{"formula": "TiPt7", "sg": "P-6m2", "xc": "HSE06", "B0 [GPa]": 265}
{"formula": "Nb5W2", "sg": "R-3m", "case": "cell parameters taken from V5W2", "xc": "PBEsol", "B0 [GPa]": 461}
{"formula": "CrPt", "sg": "Pmma", "xc": "PBEsol", "remark": "not the ground state; doubtful", "B0 [GPa]": 296}
{"formula": "Y3Ru2Pb", "sg": "P4/mmm", "xc": "HSE06", "B0 [GPa]": 89}